DFT results

compound & symmetry & theory & remark & density [g/cm³] \\
\hline
PdRhBaSb₂ & P4/nmm, No. 129 & r²SCAN & - & 8.24 \\
UPu2S5 & Pnma & r²SCAN & - & 8.34 \\
Ru₂Mg₃La₂ & C2/m, No. 12 & r²SCAN & elastically unstable & 5.57 \\
CsBrO₄ & I4₁/amd, No. 141 & r²SCAN & - & 3.78 \\
AgPd₉Ni₂ & P4/mmm, No. 123 & r²SCAN & - & 11.2 \\
GaZn₈ & I4/mmm, No. 139 & r²SCAN & elastically unstable & 7.46 \\
C₈H₁₆CuN₂O₅ & Pmmn, No. 59 & r2SCAN+rVV10 & - & 1.90 \\
Rh₄Sm₃Ge₁₃ & Pm3̄n, No. 223 & r²SCAN & - & 8.18 \\